Calculations on an O atom (bonded to 2 In and 1 Zn; to 2 In and 2 Zn without the defect; 3.62 Å from the defect) at interstitial H (charge +1; as a hydroxyl; nearest metals Zn at 2.4 Å, Zn at 2.6 Å, In at 2.7 Å, Ga at 3.0 Å and In at 3.0 Å) in amorphous InGaZnO4 quenched at 270 K/ps with r2SCAN (remark: not checked against measurements; a learned potential made the glass; includes a lasting rearrangement of the glass; without the cell's charged background, about 0.2 eV higher per unit of positive charge; with the core hole its sign may differ) yield a ΔE_B(O 1s, initial state) with respect to the pristine-film O average of -0.75 eV and an O 1s binding energy shift in the initial-state approximation, relative to the same atom without the defect of -0.33 eV. With PBE0-D3(BJ)//ωB97X-D3(BJ), we obtain for the gas-phase dissociative ionization e⁻ + Pd(acac)2 → Pd(acac)⁺ + acac + 2 e⁻ (acac: acetylacetonato) (remark: not checked against measurements) a thermodynamic threshold energy at 0 K of 10.91 eV. Calculations on CH3CH2CH2CH3 adsorbed on Si-terminated HfSi(210) (axes b < c < a) with detailed balance with unit sticking on r²SCAN+rVV10//rev-vdW-DF2 (remark: the same calculation in rev-vdW-DF2 missed its lab check on binding energies) yield a log10 of the desorption rate constant in s⁻¹ at 200 °C of 10.0, a log10 of the desorption rate constant in s⁻¹ at 300 °C of 11.0 and a log10 of the desorption rate constant in s⁻¹ at 400 °C of 11.6. Calculations on Al(NMe2)3 adsorbed on bare Rh(111) (adsorbed as the whole molecule, 1.01 per square nanometre) with r²SCAN+rVV10 yield a Q_Bader(adsorbate), net of 0.53 e and a ΔΦ_ads of -1.90 eV. With r2SCAN, we obtain for a phosphorus-on-silicon substitution next to a hydrogen interstitial (P_Si–H_i) in 4H-CSi (Si site with quasi-cubic stacking, spin magnetic moments of 0 μB in the +2 charge state and 1 μB in the +1 charge state, with the +1 state in a metastable atomic configuration) (remark: one charge is never the lowest (negative U); it has rearranged away from the named sites; the pair isn't bound at some charges; one vibration describes it poorly; from an extrapolated curve; such barriers missed their lab check, and real ones can be far lower) an electron capture barrier E_b (classical, CCD, initial charge state q = +2) of 0.01 eV, a Marcus barrier for electron capture in charge state +2 of 0.00 eV and a Marcus activation energy for hole capture by the defect in charge state +1 of 0.22 eV. Calculations on an O atom (neighbours Ga at 1.87 Å (which has 4 O), Zn at 1.98 Å (4 O), Zn at 1.99 Å (4 O), In at 2.54 Å (4 O); 3.35 Å from the defect) at an O vacancy (charge 0; the missing O was bonded to 2 In and 1 Ga; nearest metals Ga at 1.5 Å, In at 1.8 Å, In at 2.5 Å, Ga at 3.4 Å and Zn at 3.5 Å) in amorphous mixed oxide of indium, gallium and zinc in the atomic proportions 3:1:2 (1 eV broadening applied, energy calibrant: measured ZnO peak) with r²SCAN with half a core hole (remark: such values missed their lab check; a learned potential made the glass) yield an O K-edge absorption threshold (taken at a cross-section of 0.25 Mb) of 531.56 eV, a centre of gravity of the oxygen K-edge X-ray absorption spectrum over 528–548 eV of 538.50 eV, an oxygen K-edge absorption peak energy (1st of 2 peaks) of 536.5 eV and an O K-edge absorption peak energy (2nd of 2 peaks) of 544.3 eV. With PBEsol, we obtain for a 4-atom Au cluster on θ-TaN(0001) with a full layer of NH in the sites of the next N (most stable three-dimensional or standing geometry) (remark: an idealized termination) a minimum Au-Au interatomic distance in the cluster of 2.52 Å, a shortest distance to a surface N atom of 2.09 Å, a sum of the Bader charges of the cluster atoms of -0.27 e, a Hirshfeld-partitioned net spin moment on the supported cluster of 0.0 Bohr magnetons and an E_adh (vs. isolated cluster at its as-adsorbed geometry, positive if bound) of 1.87 eV. Calculations on the gas-phase dissociation BOF2⁻ → BF2 + O⁻ with ωB97M-V//ωB97X-D3(BJ) (remark: not checked against measurements) yield an energy of dissociation at 0 K of 7.98 eV. With rev-vdW-DF2, we obtain for the bond scission of adsorbed CH3C(CH2)N that gives CH3C(CH)N* and H* on molybdenum (321) a TS C···H distance (bond cleavage) of 1.57 Å, a transition-state imaginary-mode wavenumber with immobile slab atoms, sign dropped of 1052 cm-1, a net Bader charge of the adsorbate at the transition state of -1.40 e and a ZPE correction to the forward barrier of -0.14 eV. With HISS, we obtain for a cobalt interstitial (Co_i) in monoclinic HfO2 [P21/c, monoclinic] (N↑ − N↓ equivalent to 2 μB at q = +3 and 1 μB at q = +2) (remark: such values missed their lab check) a vertical optical emission energy, conduction band to defect, charge +3 before capture of 4.30 eV and a vertical photoionization energy for electron emission from charge state +2 of 6.19 eV. Calculations on H_i defect in amorphous In-Ga-Zn oxide, cation ratio In:Ga:Zn = 2:1:1 (H bound to Ga/In at 1.90/2.01 Å, q = -1, no O closer to H than the one at 2.42 Å) with r2SCAN (remark: a learned potential made the glass; this method's wavenumbers just missed their lab check) yield a harmonic ν_max of H of 1124 cm-1 and a Bader net charge on hydrogen of -0.51 e. Calculations on the gas-phase reaction HfCp2Cl2 + SiH(NH2)3 → HfHCp2Cl + SiCl(NH2)3 (second reactant: a molecular model of a hydride on nitride; surface modeled: silicon nitride) with ωB97X-D3(BJ) yield a Hf–Cl bond distance (reacting bond, first reactant) of 2.41 Å, a Mayer bond order of the reacting Hf-Cl bond in the first reactant of 1.03, a Hirshfeld charge q_Hf in reactant 1 of 0.51 e, a length of the silicon–hydrogen bond that reacts in the second reactant of 1.49 Å, a Mayer bond order of the second reactant's reacting silicon–hydrogen bond of 0.95 and a Hirshfeld charge of the silicon atom in the second reactant of 0.42 e.